DFT results

We ran ωB97X-D3(BJ) on the gas-phase ligand exchange Pt(CH3)2(cod) + SiH3N(CH3)2 → Pt(N(CH3)2)(CH3)(cod) + SiH3CH3 (cod: 1,5-cyclooctadiene) and found that its Pt-N distance (new bond in the first product) is 2.00 Å, its Pt-N Mayer bond order (new bond in the first product) is 0.74, its Hirshfeld charge on the Pt in the first product is 0.41 e, its Si-C distance (new bond in the second product) is 1.87 Å, its Si-C Mayer bond order (new bond in the second product) is 1.10 and its Hirshfeld charge on the Si in the second product is 0.31 e.